Simulation summary

Crystal  Space group  System  Theory  Surface energy [J/m^2]
TaVB4  P6/mmm  (20-23) surface  r2SCAN  2.35
Bi4In2Se9(0001) surface  P-3c1  -  r2SCAN+rVV10  0.29
ZrTi2N(10-10) surface  P63/mmc  -  r2SCAN  1.91
TlIn5S6(101) surface  P21/m  -  r2SCAN  0.27
DyAl2Ge2  P-3m1  (0001) surface  r2SCAN  0.82
Cr2UO6(11-20) surface  P-31m  -  r2SCAN  1.50
La2CoGaO6  R-3  (10-14) surface, no spin  r2SCAN+U  1.39
HgCd2O3  R-3m  (10-14) surface  r2SCAN  0.53
Sb3S4Cl(40-1) surface  C2/m  -  r2SCAN  0.05
Hg4CdTeSe4(100) surface  I-4m2  -  r2SCAN  0.21
Pr2Pd4P3(001) surface  I-4m2  -  r2SCAN  1.33
HfMn6Ge6(0001) surface  P6/mmm  -  r2SCAN  1.54
Mg2NiIn8(001) surface  P4/mmm  spin-paired calculation  r2SCAN  0.43
AgZnInTe3(010) surface  Cc  -  r2SCAN+rVV10  0.41
Pb3SnO8(010) surface  Immm  -  r2SCAN  1.00
Sc2C(0001) surface  P-3m1  -  r2SCAN  0.97
Sc3Pd2In3(21-31) surface  P-62m  -  r2SCAN  1.32
CaGdO2  R-3m  (10-17) surface  r2SCAN  0.82
Sc11Os4  Fm-3m  (311) surface  r2SCAN  1.62
Li3MgZn(10-14) surface  R3m  -  r2SCAN  0.68
TiTaN2(210) surface  P4/mmm  -  r2SCAN  1.78
Zn4TeSe3(110) surface  I-42m  -  r2SCAN  0.38
Co2RuGa(111) surface  Fm-3m  -  r2SCAN  2.30
B2 PdAl  Pm-3m  (111) surface  r2SCAN  1.56